When a freestanding (001)-oriented monoclinic HfO2 (P21/c) thin film with a thickness of 6 cation layers (at +1.5% biaxial strain, bare) is calculated with r²SCAN+rVV10 (remark: not checked against measurements; the k-mesh can miss a band edge), the ionisation potential averaged over the two faces is 7.26 eV, the E_vac − E_CBM averaged over both faces is 3.10 eV and the calculated electronic band gap (counting any surface states) is 4.16 eV.

When a freestanding (-111)-oriented monoclinic Hf0.5Zr0.5O2 (P21/c) thin film with a thickness of 5 cation layers (Hf and Zr in alternate planes, with 3 HCl taken up on each face per 44 Å² cell) is calculated with one-shot HSE06 on r²SCAN+rVV10 orbitals and geometries (remark: this method missed its lab check; sensitive to the arrangement of H; the k-mesh can miss a band edge), the ionisation potential from the bulk valence band maximum averaged over the two faces is 9.47 eV.

We ran r²SCAN+rVV10 on an isolated slab with 5 metal-atom layers built from bulk non-polar Pbcn ZrO2 in the (101) orientation (indexed on a 5.0 × 5.6 × 5.2 Å cell, bare) (remark: not checked against measurements; the Pbcn crystal isn't quite a minimum; the film left that phase as it relaxed, and what it became depends on the search; the k-mesh can miss a band edge) and found that its IP (surface with the higher vacuum level) is 6.99 eV, its surface ionization potential on the side where the vacuum level lies lower is 6.05 eV, its EA (higher-vacuum-level surface) is 3.14 eV, its depth of the conduction band minimum below the lower of the two surface vacuum levels is 2.20 eV and its calculated electronic band gap (counting any surface states) is 3.85 eV.